{"formula": "low-density a-InGaZnO4 model with ρ = 5.53 g·cm⁻³", "case": "O atom (neighbours Ga at 1.87 Å (which has 4 O), Zn at 1.89 Å (4 O), In at 2.06 Å (5 O); 3.23 Å from the defect) at an O vacancy (charge 0; the missing O was bonded to 1 Ga and 3 Zn; nearest metals Zn at 1.7 Å, Ga at 1.8 Å, Zn at 2.2 Å, Zn at 3.3 Å and Zn at 3.5 Å)", "xc": "r2SCAN ΔSCF", "remark": "not checked against measurements; a learned potential made the glass", "O 1s XPS binding energy shift vs. the mean over O atoms in the defect-free film [eV]": -0.72}
{"formula": "α-cristobalite SiO2(101) (4.9 single silanols per nm²) with adsorbed SiH3(OH)", "case": "molecular adsorbate, areal density 0.61 nm⁻²", "xc": "r2SCAN+rVV10", "distortion energy of the surface on adsorption [eV]": 0.24, "adsorbate deformation energy [eV]": 0.02, "interaction energy between the distorted adsorbate and distorted surface [eV]": -0.99, "non-local dispersion part of the adsorption energy [eV]": -0.12, "ΔZPE of adsorption [eV]": 0.06, "ω_max of the adsorbate (harmonic) [cm⁻¹]": 3396}